Computed values

1. Zr8LiPdAg2 (space group I4/mmm, No. 139): SCAN (remark: doubtful: it includes the strain energy of another functional's geometry) formation energy -0.20 eV per atom